Simulation summary

| formula | space group | system | theory | remark | result |
|---|---|---|---|---|---|
| YSc2In2N5 | Immm | N-site Si (next to 2 In and 4 Sc), 4% Si | PBE0 | - | calculated highest occupied to lowest unoccupied eigenvalue gap 1.495 eV; M_tot per cell 1 μB; maximum site-projected spin moment 0.251 μB |
| Ge11Si | P1 | neutral Ge vacancy defect (site 11 of 11), 24-atom cell | DFT (r2SCAN) | - | calculated highest occupied to lowest unoccupied eigenvalue gap 0.000 eV |
| Ba2OI2 | Ibam | O-site P, 1 in 10 | HSEsol | - | calculated highest occupied to lowest unoccupied eigenvalue gap 1.411 eV; M_tot per cell 1 μB; maximum site-projected spin moment 0.322 μB |
| ordered Mg0.5Cd0.5Te | R3m | Cd-site vanadium, 1 in 7 | PBE0 | - | calculated highest occupied to lowest unoccupied eigenvalue gap 2.383 eV |
| TaAs2 | C2/m | As-site P (5-fold site), 8.33% P | hybrid DFT (HSE06) | - | calculated highest occupied to lowest unoccupied eigenvalue gap 0.133 eV |
| ordered Sn0.2Ge0.8Te | Cm | neutral Ge antisite on the Te site (site 4 of 5), 30-atom cell | revTPSS | - | calculated highest occupied to lowest unoccupied eigenvalue gap 0.000 eV |
| PdTe2 | Pa-3 | Te-site Br, 3.12% Br | DFT-PBE | - | calculated highest occupied to lowest unoccupied eigenvalue gap 0.000 eV |
| vacancy-ordered double perovskite Cs2PdI6 | - | neutral Cs vacancy defect, 36-atom cell | HSE03 | doubtful: the step to a band edge, which was taken from another method's bands, may not hold here | calculated highest occupied to lowest unoccupied eigenvalue gap 0.000 eV |